First-principles data

Task: estimate the ωB97M-V//r2SCAN+rVV10 with a CCSD(T) cluster correction result for the reaction O-H* + O-SiI3* → (O)2SiI2* + HI (later ligand exchange; following O-H* + SiI4 → O-SiI3* + HI; the grafted Si is bonded to one O of the surface) on amorphous SiO₂ surface bearing 4.1 OH groups per nm² (slab model with a 1.45 nm² lateral cell) (remark: r2SCAN+rVV10 missed its lab check on barriers; one patch of a glass that a learned potential made).
Answer: activation energy 1.41 eV and reverse activation energy from the adsorbed products 1.46 eV